[DFT (r2SCAN)] Ba24Sr11ZrO36 in No. 47: bulk modulus = 80 GPa